First-principles data

crystal; symmetry; method; magnetic moment [μ_B/atom]
LiTlO2; Fd-3m; r²SCAN; 0.00
LuCuSnS3; Cmcm; r²SCAN; 0.00
AcCd3N3; P63/mmc; HSE06; 0.00
NbReIrGa; F-43m; r²SCAN; 0.00